cubic La2O3, point defect Ar_i; DD-RSH-CAM (remark: the carriers may be the host's own; a lower state may be missing; r2SCAN misplaces the host's 4f levels; the host's gap may be too wide; this method missed its lab check); transition level above valence band (0/-1): 5.45 eV; transition level below conduction band (0/-1): 0.76 eV